First-principles data

LiLaCdAs2 (space group Pmmm)
functional: DFT (PBEsol)
volume: 21.1 Å³ per atom

ScBi2GaO6 (space group R-3)
functional: MACE-MPA-0 (machine-learned potential)
shear modulus (Hill average): 56.19 GPa
Young's modulus (Hill average): 141.0 GPa
elastic constant C11: 210.3 GPa
elastic constant C12: 79.79 GPa
elastic constant C13: 31.57 GPa
elastic constant C33: 170.5 GPa

Pb2HfSnO6 (space group P4/mmm), at 10 GPa
functional: revTPSS
calculated band gap: 2.52 eV

VTa3N4O4 (space group Cm), -3% uniaxial strain parallel to [010]
functional: DFT (PBEsol)
volume: 12.7 Å³ per atom